Simulation summary

| Compound | Symmetry | System | Theory | Remark | Result |
|---|---|---|---|---|---|
| MgGaPd$_{2}$ | Fm$\bar{3}$m | - | PBEsol | - | intrinsic resistivity at 300 K 9.8 micro-ohm cm |
| YRuSi | P4/nmm | lattice fixed to that of YFeSi | HSE06 | without LO-TO splitting | top zone-centre optical mode 405 cm^-1 |